hexagonal lanthana (P-3m1), P_i center; DFT (r2SCAN) (remark: the guest may have taken a host atom's site; this charge state isn't settled); nearest-neighbour P–La distance, charge state -3 2.75 angstrom